Crystal, Space group, Theory, Formation energy from the elements [eV/atom]
Be4MnSe5, I-4, r2SCAN meta-GGA, -0.90